First-principles data

formula & system & theory & remark & result \\
\hline
Si$_{0.5}$Ge$_{0.5}$(100) terminated with OH on the Si atom and H on the Ge atom of every dimer, on alternate sides of the row & reaction Ge-H* + MoO2Cl2 → Ge-MoO2Cl* + HCl, 1.22 nm² of surface per supercell & r2SCAN+rVV10 & this method missed its lab check on barriers; a lower path may exist; a lower, reacted state exists; one random arrangement of the alloy & activation barrier relative to the adsorbed state 1.16 eV \\
bare W(110) & reaction [C4H9S]* + Hf(OiPr)4 → OiPr* + [C4H9S]Hf(OiPr)3 (Hf(OiPr)4 = tetraisopropoxohafnium) at a full inhibitor layer of butanethiol (bound by BuSH → C4H9S* + ½ H2; 6.1 per nm²), 1.48 nm² cell & r2SCAN+rVV10 & not checked against measurements; a surface atom is drawn up, over an unknown barrier; an inhibitor lifts off the surface, over an unknown barrier; from a constrained structure, not a true saddle & E$_{TS}$ − E(separated reactants) 9.04 eV; activation barrier relative to the adsorbed state 9.76 eV \\
amino-functionalized HfO$_{2}$(001) (monoclinic phase, μ-NH$_{2}$ coverage 3.8/nm², μ-OH coverage 3.8/nm²) & reaction O-H* + MoCl5 → O-MoCl4* + HCl, 1.06 nm² of surface per supercell & optB88-vdW//r2SCAN+rVV10 & not checked against measurements; the slab has a lower form & reaction energy with the products still adsorbed, referenced to the separated reactants -1.49 eV; reaction energy from the separated reactants to the separated products -1.03 eV; energy of desorption of the volatile product 0.46 eV \\
clean (0001) surface of ruthenium & bis(hexafluoroacetylacetonato)copper adsorbed on a full inhibitor layer of (dimethylamino)trimethylsilane (bound by SiMe3(NMe2) → SiC5H14N* + ½ H2; 1.9 per nm²), 1.57 nm² of surface per supercell & transition-state theory on r2SCAN+rVV10 & not checked against measurements; the adsorbed precursor is ionized, so this holds only at about one per cell; with estimated vibrations & activation energy for molecular desorption from the Arrhenius equation at 250 °C 1.09 eV; log10 of the frequency factor for molecular desorption in s⁻¹ at 250 °C 18.8; log10 of the rate constant for non-dissociative desorption in s⁻¹ at 150 °C 5.8; log10 of the rate constant for non-dissociative desorption in s⁻¹ at 250 °C 8.3; log10 of the rate constant for non-dissociative desorption in s⁻¹ at 350 °C 9.9 \\
a-SiO$_{2}$ (4.1 OH/nm²) & reaction O-H* + RuCpEt(CO)2 → O-RuEt(CO)2* + CpH (RuCpEt(CO)2 = dicarbonyl(cyclopentadienyl)(ethyl)ruthenium) at a full inhibitor layer of bis(dimethylamino)dimethylsilane (bound by SiMe2(NMe2)2 + H* → SiC4H12N* + C2H7N; 2.1 per nm²), 1.45 nm² of surface per supercell & r2SCAN+rVV10 & an unconfirmed saddle; one patch of a glass that a learned potential made; the slab has a lower form & net Bader charge of the reacting O atom at the TS -1.46 e; net Bader charge of the reacting H atom at the TS 0.39 e; net Bader charge of the reacting Ru atom at the TS 0.97 e; net Bader charge of the reacting C atom at the TS -0.15 e \\
TiN(111) surface with 1 ML of NH at the lattice positions of the next N layer & reaction Ru(dmbd)(CO)3 → Ru(dmbd)(CO)2* + CO (Ru(dmbd)(CO)3 = tricarbonyl(2,3-dimethylbutadiene)ruthenium), 0.93 nm² surface unit cell, gas-phase pressure of 10 Pa & transition-state theory on r2SCAN+rVV10 & this method missed its lab check on sticking probabilities; a product has no bond to the surface, and might desorb; the saddle may be that of another motion & log10 of the rate constant of the reverse reaction in s⁻¹ at 250 °C 9.8 \\
clean (111) surface of copper & reaction HfCp2Me2 → HfC11H13* + CH3* (HfCp2Me2 = bis(cyclopentadienyl)dimethylhafnium) at a full inhibitor layer of butanethiol (bound by BuSH → C4H9S* + ½ H2; 6.1 per nm²), less one molecule per cell,, 1.48 nm² surface unit cell, gas-phase pressure of 10 Pa & transition-state theory on r2SCAN+rVV10 & not checked against measurements; a surface atom is drawn up, over an unknown barrier; from a constrained structure, not a true saddle; the final products' energy is unknown; the inhibitors move aside, over an unknown barrier; with estimated vibrations & log10 of the net turnover frequency in s⁻¹ at 150 °C, neglecting competing reactions -60.7; log10 of the net turnover frequency in s⁻¹ at 250 °C, neglecting competing reactions -49.5; log10 of the net turnover frequency in s⁻¹ at 350 °C, neglecting competing reactions -41.8 \\
amorphous MoO$_{3}$ surface bearing 4.1 OH groups per square nanometer, a model of the native oxide on Mo metal & reaction C4H12NOSi* + H2O → C4H13NOSi + OH* at a full inhibitor layer of bis(dimethylamino)dimethylsilane (bound by SiMe2(NMe2)2 + H* → SiC4H12N* + C2H7N; 2.0 per nm²), 1.46 nm² of surface per supercell & optB88-vdW//r2SCAN+rVV10 & r2SCAN+rVV10 missed its lab check on layers' densities and losses; one patch of a glass that a learned potential made & reaction energy from the separated reactants to the separated products 1.00 eV \\
clean (0001) surface of cobalt & reaction C2H5O* → C2H5* + O* at a full inhibitor layer of ethanol (bound by EtOH → C2H5O* + ½ H2; 5.4 per nm²), 1.47 nm² of surface per supercell & transition-state theory on optB88-vdW//r2SCAN+rVV10 & r2SCAN+rVV10 missed its lab check on layers' densities and losses; with estimated vibrations & 250 °C rate constant in the forward direction, as log10(k/s⁻¹) 1.2 \\
amorphous Si3N4 with 4.3 NH2 and 4.3 NH per nm² & reaction N-[C6H12BO2]* + HfCl4 → N-HfCl3* + [C6H12BO2]Cl at a full inhibitor layer of pinacolborane (bound by HBpin + H* → BC6H12O2* + H2; 1.7 per nm²), 1.16 nm² cell, gas at 10 Pa & transition-state theory on r2SCAN+rVV10 & not checked against measurements; an unconfirmed saddle; its edge-sharing tetrahedra may be unusually reactive; one patch of a glass that a learned potential made; the slab has a lower form; with estimated vibrations & log10 of the forward prefactor in s⁻¹ at 250 °C, with the adsorbed state as the initial state 13.1; log10 of the forward rate constant from the adsorbed state (s⁻¹) at 250 °C -3.8 \\
hydroxylated m-ZrO$_{2}$($\bar{1}$11), bridging OH coverage 4.5 nm⁻² & reaction Ru(acac)2(CO)2 → Ru(acac)(CO)2* + acac* (Ru(acac)2(CO)2 = bis(acetylacetonato)dicarbonylruthenium), 1.33 nm² surface unit cell, gas-phase pressure of 10 Pa & transition-state theory on r2SCAN+rVV10 & this method missed its lab check on sticking probabilities; a higher saddle may lie on the way; crowded by its periodic images; includes a rearrangement of the surface; the adsorbed molecule has a nearly broken bond & Arrhenius activation energy for reaction from the adsorbed state (250 °C) 1.43 eV; log10 of the forward prefactor in s⁻¹ at 250 °C, with the adsorbed state as the initial state 14.0; log10 of the forward rate constant from the adsorbed state (s⁻¹) at 250 °C 0.3; log10 of the one-way (forward) rate per site in s⁻¹ at 250 °C, with no reverse reaction 0.3 \\
clean (110) surface of molybdenum & reaction MoF6 → MoF4* + F* + F* at a full inhibitor layer of butanethiol (bound by BuSH → C4H9S* + ½ H2; 5.9 per nm²), 1.54 nm² surface unit cell, gas-phase pressure of 10 Pa & transition-state theory on r2SCAN+rVV10 & not checked against measurements; each molecule is taken to wait as the bound ion; from a constrained structure, not a true saddle; the adsorbed precursor is ionized, so this holds only at about one per cell; the inhibitors move aside, over an unknown barrier; the top may be a constrained point on the way into the layer; with estimated vibrations & Arrhenius activation energy for reaction from the adsorbed state (400 °C) 1.35 eV; log10 of the forward prefactor in s⁻¹ at 400 °C, with the adsorbed state as the initial state 12.2; log10 of the forward rate constant from the adsorbed state (s⁻¹) at 400 °C 2.0; log10 of the one-way (forward) rate per site in s⁻¹ at 400 °C, with no reverse reaction 1.3 \\
disordered RuO2 layer on Ru(0001), with 3.8 OH per nm² (a model of ruthenium's native oxide) & reaction AlMe3 → AlMe2* + Me* (AlMe3 = trimethylaluminium), 1.57 nm² cell, gas at 10 Pa & transition-state theory on optB88-vdW//r2SCAN+rVV10 & r2SCAN+rVV10 missed its lab check on sticking probabilities; a lower, reacted state exists; includes a change of the surface's moments; includes a rearrangement of the surface; its electronic state is in doubt; no saddle was found; one patch of a glass that a learned potential made & log10 of the one-way (forward) rate per site in s⁻¹ at 250 °C, with no reverse reaction 4.4 \\